Calculations on CH$_{3}$CH(CH$_{3}$)CH$_{2}$CH(CH$_{3}$)CH$_{3}$* on Ru(0001) with detailed balance with unit sticking on r²SCAN+rVV10//rev-vdW-DF2 (remark: the same calculation in rev-vdW-DF2 missed its lab check on binding energies) yield a log10 of the desorption rate constant in s⁻¹ (200 °C) of 5.9, a log10 of the desorption rate constant in s⁻¹ (300 °C) of 7.7 and a log10 of the desorption rate constant in s⁻¹ (400 °C) of 8.9.
With detailed balance with unit sticking on r²SCAN+rVV10//rev-vdW-DF2, we obtain for O$_{2}$/γ-TiAl(110) (Al-terminated) (remark: the same calculation in rev-vdW-DF2 missed its lab check on binding energies; a stray imaginary mode, so a lower structure may lie near; some starts fell apart, so it may be short-lived; the slab's lower magnetic state isn't used) a log10 of the desorption rate constant in s⁻¹ (200 °C) of -2.2, a log10 of the desorption rate constant in s⁻¹ (300 °C) of 0.8 and a log10 of the desorption rate constant in s⁻¹ (400 °C) of 3.0.
Calculations on the Hacac/Rh(111) adsorption system (Hacac: acetylacetone (enol)) with detailed balance with unit sticking on r²SCAN+rVV10//rev-vdW-DF2 (remark: the same calculation in rev-vdW-DF2 missed its lab check on binding energies; the slab's lower magnetic state isn't used) yield a log10 of the desorption rate constant in s⁻¹ (200 °C) of -2.1, a log10 of the desorption rate constant in s⁻¹ (300 °C) of 1.7 and a log10 of the desorption rate constant in s⁻¹ (400 °C) of 4.3.
Calculations on chd adsorbed on Si-terminated C49-TiSi2(021) (axes a < c < b) (chd: 1,3-cyclohexadiene) with detailed balance with unit sticking on r²SCAN+rVV10//rev-vdW-DF2 (remark: the same calculation in rev-vdW-DF2 missed its lab check on binding energies) yield a log10 of the desorption rate constant in s⁻¹ (200 °C) of 1.8, a log10 of the desorption rate constant in s⁻¹ (300 °C) of 4.6 and a log10 of the desorption rate constant in s⁻¹ (400 °C) of 6.5.
Calculations on (CH3)3CNH2 adsorbed on Mo(321) with detailed balance with unit sticking on r²SCAN+rVV10//rev-vdW-DF2 (remark: the same calculation in rev-vdW-DF2 missed its lab check on binding energies) yield a log10 of the desorption rate constant in s⁻¹ (200 °C) of -0.6, a log10 of the desorption rate constant in s⁻¹ (300 °C) of 2.5 and a log10 of the desorption rate constant in s⁻¹ (400 °C) of 4.6.
Calculations on (CH3)2NNH2 adsorbed on Ir(111) with detailed balance with unit sticking on rev-vdW-DF2 (remark: this method missed its lab check on binding energies) yield a log10 of the desorption rate constant in s⁻¹ (200 °C) of -0.4, a log10 of the desorption rate constant in s⁻¹ (300 °C) of 2.8 and a log10 of the desorption rate constant in s⁻¹ (400 °C) of 5.0.
With detailed balance with unit sticking on rev-vdW-DF2, we obtain for HCN on the Hf/N-terminated (100) surface of HfN (remark: this method missed its lab check on binding energies; the program warned about an electronic state) a log10 of the desorption rate constant in s⁻¹ (200 °C) of -2.2, a log10 of the desorption rate constant in s⁻¹ (300 °C) of 1.1 and a log10 of the desorption rate constant in s⁻¹ (400 °C) of 3.4.
Calculations on TiF$_{3}$ on the N/Ti-terminated (100) surface of TiN with detailed balance with unit sticking on RPBE//rev-vdW-DF2 (remark: the same calculation in rev-vdW-DF2 missed its lab check on binding energies) yield a log10 of the desorption rate constant in s⁻¹ (200 °C) of 2.9, a log10 of the desorption rate constant in s⁻¹ (300 °C) of 5.5 and a log10 of the desorption rate constant in s⁻¹ (400 °C) of 7.3.
With detailed balance with unit sticking on optB88-vdW//rev-vdW-DF2, we obtain for Al(C$_{2}$H$_{5}$)$_{2}$F on the Al/Ir-terminated (110) surface of IrAl (remark: the same calculation in rev-vdW-DF2 missed its lab check on binding energies) a log10 of the desorption rate constant in s⁻¹ (200 °C) of -3.7, a log10 of the desorption rate constant in s⁻¹ (300 °C) of 0.3 and a log10 of the desorption rate constant in s⁻¹ (400 °C) of 3.1.
With detailed balance with unit sticking on r²SCAN+rVV10//rev-vdW-DF2, we obtain for adsorbed SiBr$_{3}$N(CH$_{3}$)$_{2}$ on Si-terminated NbSi$_{2}$(10$\bar{1}$2) (remark: the same calculation in rev-vdW-DF2 missed its lab check on binding energies) a log10 of the desorption rate constant in s⁻¹ (200 °C) of 10.5, a log10 of the desorption rate constant in s⁻¹ (300 °C) of 11.8 and a log10 of the desorption rate constant in s⁻¹ (400 °C) of 12.7.
Calculations on SiCl$_{2}$I$_{2}$ surface species on an MoSi$_{2}$(112) slab (tetragonal, Si-terminated) with detailed balance with unit sticking on optB88-vdW//rev-vdW-DF2 (remark: the same calculation in rev-vdW-DF2 missed its lab check on binding energies; an adsorbate has partly split) yield a log10 of the desorption rate constant in s⁻¹ (200 °C) of 5.5, a log10 of the desorption rate constant in s⁻¹ (300 °C) of 7.3 and a log10 of the desorption rate constant in s⁻¹ (400 °C) of 8.5.
Calculations on AlH(CH$_{3}$)$_{2}$ on the Al/Co-terminated (110) surface of CoAl with detailed balance with unit sticking on rev-vdW-DF2 (remark: this method missed its lab check on binding energies; some starts fell apart, so it may be short-lived) yield a log10 of the desorption rate constant in s⁻¹ (200 °C) of -9.7, a log10 of the desorption rate constant in s⁻¹ (300 °C) of -5.1 and a log10 of the desorption rate constant in s⁻¹ (400 °C) of -1.9.
With detailed balance with unit sticking on r²SCAN+rVV10//rev-vdW-DF2, we obtain for RhAl(110) slab with Al/Rh termination carrying adsorbed Al(CH$_{3}$CH(CH$_{2}$)CH$_{3}$)Cl$_{2}$ (remark: the same calculation in rev-vdW-DF2 missed its lab check on binding energies) a log10 of the desorption rate constant in s⁻¹ (200 °C) of -5.5, a log10 of the desorption rate constant in s⁻¹ (300 °C) of -1.5 and a log10 of the desorption rate constant in s⁻¹ (400 °C) of 1.4.
With detailed balance with unit sticking on optB88-vdW//rev-vdW-DF2, we obtain for O$_{2}$ on the Ni/Si-terminated (111) surface of NiSi (remark: the same calculation in rev-vdW-DF2 missed its lab check on binding energies) a log10 of the desorption rate constant in s⁻¹ (200 °C) of -17.6, a log10 of the desorption rate constant in s⁻¹ (300 °C) of -11.7 and a log10 of the desorption rate constant in s⁻¹ (400 °C) of -7.6.
Calculations on Zn(N(CH3)2)(C2H5) adsorbed on W(110) with detailed balance with unit sticking on optB88-vdW//rev-vdW-DF2 (remark: the same calculation in rev-vdW-DF2 missed its lab check on binding energies; some starts fell apart, so it may be short-lived) yield a log10 of the desorption rate constant in s⁻¹ (200 °C) of -11.3, a log10 of the desorption rate constant in s⁻¹ (300 °C) of -6.2 and a log10 of the desorption rate constant in s⁻¹ (400 °C) of -2.7.
With detailed balance with unit sticking on optB88-vdW//rev-vdW-DF2, we obtain for adsorbed AlBrCl$_{2}$ on Al-terminated Al$_{3}$Ta(110) (remark: the same calculation in rev-vdW-DF2 missed its lab check on binding energies) a log10 of the desorption rate constant in s⁻¹ (200 °C) of -7.1, a log10 of the desorption rate constant in s⁻¹ (300 °C) of -2.9 and a log10 of the desorption rate constant in s⁻¹ (400 °C) of 0.0.
With detailed balance with unit sticking on optB88-vdW//rev-vdW-DF2, we obtain for adsorbed MoI$_{4}$ on Si-terminated Mo$_{3}$Si(110) (remark: the same calculation in rev-vdW-DF2 missed its lab check on binding energies) a log10 of the desorption rate constant in s⁻¹ (200 °C) of -22.3, a log10 of the desorption rate constant in s⁻¹ (300 °C) of -15.2 and a log10 of the desorption rate constant in s⁻¹ (400 °C) of -10.2.
Calculations on SiFI3/RhSi(011) (MnP-type, Si-terminated, axes b < a < c) with detailed balance with unit sticking on r²SCAN+rVV10//rev-vdW-DF2 (remark: the same calculation in rev-vdW-DF2 missed its lab check on binding energies; some starts fell apart, so it may be short-lived) yield a log10 of the desorption rate constant in s⁻¹ (200 °C) of 8.1, a log10 of the desorption rate constant in s⁻¹ (300 °C) of 9.6 and a log10 of the desorption rate constant in s⁻¹ (400 °C) of 10.6.
Calculations on NH3 adsorbed on Al-terminated RuAl(100) with detailed balance with unit sticking on optB88-vdW//rev-vdW-DF2 (remark: the same calculation in rev-vdW-DF2 missed its lab check on binding energies) yield a log10 of the desorption rate constant in s⁻¹ (200 °C) of 6.4, a log10 of the desorption rate constant in s⁻¹ (300 °C) of 7.9 and a log10 of the desorption rate constant in s⁻¹ (400 °C) of 8.9.
Calculations on adsorbed AlBr$_{3}$ on Al-terminated Al$_{3}$Ti(110) with detailed balance with unit sticking on rev-vdW-DF2 (remark: this method missed its lab check on binding energies) yield a log10 of the desorption rate constant in s⁻¹ (200 °C) of -5.9, a log10 of the desorption rate constant in s⁻¹ (300 °C) of -2.0 and a log10 of the desorption rate constant in s⁻¹ (400 °C) of 0.7.
With detailed balance with unit sticking on rev-vdW-DF2, we obtain for AlF$_{3}$ on the Al/Ni-terminated (110) surface of NiAl (remark: this method missed its lab check on binding energies) a log10 of the desorption rate constant in s⁻¹ (200 °C) of -2.6, a log10 of the desorption rate constant in s⁻¹ (300 °C) of 0.7 and a log10 of the desorption rate constant in s⁻¹ (400 °C) of 3.1.
Calculations on SiH2I2 adsorbed on Si-terminated tetragonal WSi2(112) with detailed balance with unit sticking on rev-vdW-DF2 (remark: this method missed its lab check on binding energies) yield a log10 of the desorption rate constant in s⁻¹ (200 °C) of 10.7, a log10 of the desorption rate constant in s⁻¹ (300 °C) of 11.7 and a log10 of the desorption rate constant in s⁻¹ (400 °C) of 12.3.
Calculations on SiH3I adsorbed on Si-terminated CoSi2(111) with detailed balance with unit sticking on optB88-vdW//rev-vdW-DF2 (remark: the same calculation in rev-vdW-DF2 missed its lab check on binding energies) yield a log10 of the desorption rate constant in s⁻¹ (200 °C) of 11.2, a log10 of the desorption rate constant in s⁻¹ (300 °C) of 11.8 and a log10 of the desorption rate constant in s⁻¹ (400 °C) of 12.3.
With detailed balance with unit sticking on optB88-vdW//rev-vdW-DF2, we obtain for atomic F adsorbed on Si/Ti-terminated Ti5Si3(0001) (remark: the same calculation in rev-vdW-DF2 missed its lab check on binding energies; the program warned about an electronic state) a log10 of the desorption rate constant in s⁻¹ (200 °C) of -53.4, a log10 of the desorption rate constant in s⁻¹ (300 °C) of -41.5 and a log10 of the desorption rate constant in s⁻¹ (400 °C) of -33.1.